Crystal & Space group & Case & Functional & Remark & Result \\
\hline
TaS$_2$ & R$\bar{3}$m & Sc$_{Ta}$, 14.3% Sc-doped & HSE06+D3(BJ) & doubtful: the cells may differ in a second way, such as a distortion that only some of them made, so their differences needn't come from the stated change & mean density of states in a window of roughly ±0.4 eV centred on E$_F$ 0.231 states/eV per atom \\
AlYGe & I4/mmm & La$_{Y}$, sublattice concentration 1/10 & r2SCAN+SOC & - & mean density of states in a window of roughly ±0.4 eV centred on E$_F$ 0.404 states/eV per atom \\
BiWSc$_2$O$_8$ & Cmmm & - & WC & - & mean density of states in a window of roughly ±0.4 eV centred on E$_F$ 0.115 states/eV per atom \\
NbWS3Te & Pm & neutral S vacancy (site 2 of 3), 36-atom cell & HSE06+D3(BJ) & - & mean density of states in a window of roughly ±0.4 eV centred on E$_F$ 0.273 states/eV per atom \\
CuCo$_8$ & I4/mmm & V$_{Co}^{0}$ (next to 11 Co and 1 Cu), periodic cell with 27 atoms & v2-sregTM & - & mean density of states in a window of roughly ±0.4 eV centred on E$_F$ 0.902 states/eV per atom; spin polarization near the Fermi level -67.35 %; total magnetization of the cell 40.16 μ_B; maximum site-projected spin moment 1.844 μ_B \\
In$_3$PdMg$_{12}$ & P4/mmm & Ca$_{Mg}$ (site 1 of 5), 4.17% Ca-doped & LDA & - & mean density of states in a window of roughly ±0.4 eV centred on E$_F$ 0.432 states/eV per atom \\
In$_2$ZnTi$_9$ & P4/mmm & O$_{i}^{0}$, periodic cell with 24 atoms & LDA & - & mean density of states in a window of roughly ±0.4 eV centred on E$_F$ 1.179 states/eV per atom \\
W$_2$Ta$_5$Ti$_5$ & C2/m & Sc$_{Ta}$ (site 1 of 3), sublattice concentration 1/15 & GGA-PBEsol & - & mean density of states in a window of roughly ±0.4 eV centred on E$_F$ 1.374 states/eV per atom \\
RhCoCu2Al6 & P3m1 & Ge substituting for Al (next to 6 Al, 1 Co, 1 Cu and 3 Rh), 1 in 18 & r²SCAN & - & mean density of states in a window of roughly ±0.4 eV centred on E$_F$ 0.292 states/eV per atom \\
NiF5 & C2/c & - & r2SCAN+D3(BJ) & - & mean density of states in a window of roughly ±0.4 eV centred on E$_F$ 0.693 states/eV per atom; spin polarization near the Fermi level -73.31 %; maximum site-projected spin moment 0.219 μ_B \\
Al$_3$Mn$_8$Hf & P3m1 & In$_{Al}$ (next to 3 Al, 1 Hf and 12 Mn), sublattice concentration 1/9 & r2SCAN+rVV10 & doubtful: the cells may be in different spin or electronic states, so their differences needn't come from the stated change & mean density of states in a window of roughly ±0.4 eV centred on E$_F$ 0.668 states/eV per atom; spin polarization near the Fermi level -28.55 %; total magnetization of the cell 83.72 μ_B; maximum site-projected spin moment 3.838 μ_B \\
WC-type NbN & P-6m2 & Ag substituting for Nb, 1 in 27 & GGA-PBEsol & doubtful: the average over energy may be far from the value at the Fermi level itself, and can even change the other way & mean density of states in a window of roughly ±0.4 eV centred on E$_F$ 0.164 states/eV per atom \\
U3Fe2Si7 & P2/m & Nb substituting for U (next to 2 Fe and 12 Si), 1 in 6 & PBEsol+SOC & doubtful & mean density of states in a window of roughly ±0.4 eV centred on E$_F$ 1.213 states/eV per atom; total magnetization of the cell 4.498 μ_B; maximum site-projected spin moment 1.108 μ_B; maximum absolute local orbital moment 1.518 μ_B \\
Fe6GaAl & P4/mmm & Ni substituting for Fe (next to 4 Al and 8 Fe), 16.7% Ni & HSE & - & mean density of states in a window of roughly ±0.4 eV centred on E$_F$ 0.369 states/eV per atom; spin polarization near the Fermi level -30.65 %; total magnetization of the cell 14.6 μ_B; maximum site-projected spin moment 3.092 μ_B \\
Zr$_6$NO & R$\bar{3}$ & V$_{N}^{0}$, periodic cell with 32 atoms & HSEsol & - & mean density of states in a window of roughly ±0.4 eV centred on E$_F$ 0.431 states/eV per atom \\
Y$_5$Ge$_3$ & Fmmm & H$_{i}^{0}$, periodic cell with 32 atoms & HSE & - & mean density of states in a window of roughly ±0.4 eV centred on E$_F$ 0.698 states/eV per atom \\
Zn$_9$Ru$_2$La$_3$ & C2/m & - & r²SCAN & - & mean density of states in a window of roughly ±0.4 eV centred on E$_F$ 0.604 states/eV per atom \\
ikunolite (Bi4S3) & R-3m & - & r²SCAN & - & mean density of states in a window of roughly ±0.4 eV centred on E$_F$ 0.171 states/eV per atom \\
AgPd$_4$Sr & F$\bar{4}$3m & Ba$_{Sr}$, sublattice concentration 1/4 & MS1 & - & mean density of states in a window of roughly ±0.4 eV centred on E$_F$ 0.626 states/eV per atom \\
TaZr$_2$Ge$_2$ & P4/mbm & V$_{Ta}^{0}$, periodic cell with 40 atoms & HSE & - & mean density of states in a window of roughly ±0.4 eV centred on E$_F$ 0.390 states/eV per atom \\
CuPt$_2$W & P4/mmm & Cu$_{Pt}^{0}$, periodic cell with 32 atoms & N12 & - & mean density of states in a window of roughly ±0.4 eV centred on E$_F$ 0.485 states/eV per atom \\
Ta$_2$TiSi$_6$ & C222 & - & GGA-PBEsol & - & mean density of states in a window of roughly ±0.4 eV centred on E$_F$ 0.272 states/eV per atom \\
VTi$_3$Ge$_4$Si$_4$ & C2 & Si$_{Ge}^{0}$ (next to 3 Ge, 2 Si, 2 Ti and 3 V), periodic cell with 36 atoms & r²SCAN & - & mean density of states in a window of roughly ±0.4 eV centred on E$_F$ 0.325 states/eV per atom \\
AlPtCaBa & R3m & - & r2SCAN+D3(BJ)-ATM+SOC & - & mean density of states in a window of roughly ±0.4 eV centred on E$_F$ 0.850 states/eV per atom \\
InAgZr$_6$ & Pm$\bar{3}$ & Mg$_{In}$, sublattice concentration 1/4 & HSE & - & mean density of states in a window of roughly ±0.4 eV centred on E$_F$ 0.761 states/eV per atom \\
SnGe5Si2 & P3m1 & As substituting for Si (site 3 of 4), 25% As & PBEsol+SOC & - & mean density of states in a window of roughly ±0.4 eV centred on E$_F$ 0.191 states/eV per atom \\
Mo$_2$CaO$_4$ & Cmcm & V$_{Mo}^{0}$, periodic cell with 42 atoms & r²SCAN & - & mean density of states in a window of roughly ±0.4 eV centred on E$_F$ 0.357 states/eV per atom \\
AlNiRuNb & I$\bar{4}$m2 & - & LDA & - & mean density of states in a window of roughly ±0.4 eV centred on E$_F$ 0.677 states/eV per atom \\
Zn$_6$CuIr & Pmm2 & - & GGA-PBEsol & - & mean density of states in a window of roughly ±0.4 eV centred on E$_F$ 0.295 states/eV per atom \\
rutile VO$_2$ & P4$_2$/mnm & Lu$_{V}$, sublattice concentration 1/8 & vdW-DF & - & mean density of states in a window of roughly ±0.4 eV centred on E$_F$ 0.434 states/eV per atom; spin polarization near the Fermi level 86.82 %; total magnetization of the cell 6 μ_B; maximum site-projected spin moment 1.020 μ_B \\
Cu$_6$Pd$_6$Ca & C2/m & Cu$_{Pd}^{0}$ (site 3 of 3), periodic cell with 26 atoms & HSE03 & - & mean density of states in a window of roughly ±0.4 eV centred on E$_F$ 0.241 states/eV per atom \\
ZrMg$_3$ & P6$_3$/mmc & - & BEEF-vdW & - & mean density of states in a window of roughly ±0.4 eV centred on E$_F$ 0.676 states/eV per atom \\